We ran DFT-PBEsol on a thin film exposing the (10-11) face of VB2 (vanadium diboride) (about 8 Å thick) and found that its work function φ is 4.7 eV.
We ran r2SCAN+rVV10 on the (100) surface of HfNiSi3 [Cmmm] (7.7 Å film) and found that its density of states within about 0.2 eV of the Fermi energy is 0.354 states/eV per atom.
When the (010) surface of Pt5Al [Cmmm] (17.5 Å film) is calculated with DFT (r2SCAN), the density of states within about 0.2 eV of the Fermi energy is 0.718 states/eV per atom.
We ran hybrid DFT (HSE06) on Ti4In3 intermetallic [P63/m] and found that its density of states within about 0.4 eV of the Fermi energy is 0.597 states/eV per atom.
We ran DFT (r2SCAN) on the (0 1 0) surface of double perovskite ReInSr2O6 (11.5 Å film) and found that its conduction band minimum below the vacuum level is 3.9 eV.
When PdWP2 [P63/mmc] is calculated with optB88-vdW, the density of states within about 0.4 eV of the Fermi energy is 0.302 states/eV per atom.
We ran hybrid DFT (HSE06) on the (1 1 0) surface of Nb2TiCN2 [I4/mmm] (4.3 Å film) and found that its calculated VBM–CBM gap is 0.0 eV.
When Sc3NiAl5 [P-62m] is calculated with SevenNet-l3i5 (machine-learned potential), the Hill-averaged shear modulus G_H is 35.91 GPa, the Young's modulus (Voigt–Reuss–Hill average) is 94.71 GPa, the stiffness matrix element C11 is 131.4 GPa, the stiffness matrix element C12 is 66.39 GPa, the stiffness matrix element C13 is 71.68 GPa and the stiffness matrix element C33 is 105.1 GPa.